Calculated properties

* rhombohedral GeSi3 (R-3m): MACE-MPA-0 (machine-learned potential) bulk modulus 81 GPa
* MnFeCo6 (Fm-3m), on the lattice of MnFePd6: DFT (r2SCAN) bulk modulus 25 GPa
* Al3AsSb2 (Imm2): PET-OMAD-S (machine-learned potential) bulk modulus 56 GPa
* InGaSeTe (P-6m2): optB88-vdW bulk modulus 26 GPa